compound & space group & system & method & remark & result \\
\hline
cobalt phosphosulfide (CoPS) & P2$_1$/c & (010) face, 5.3 Å thick & LDA & - & conduction band minimum below the vacuum level 4.88 eV \\
Ga4B2N4AsP & Cm & - & r²SCAN+rVV10 & doubtful & average electron effective mass 0.23 mₑ \\
BPdPt$_2$ & Cmcm & - & HSE06 & - & electronic density of states near the Fermi level (within about 0.2 eV) 0.328 states/eV per atom \\
CaSn2O3 & Pnma & sheet, 1 layer & MS0 & - & conduction band minimum below the vacuum level 2.67 eV \\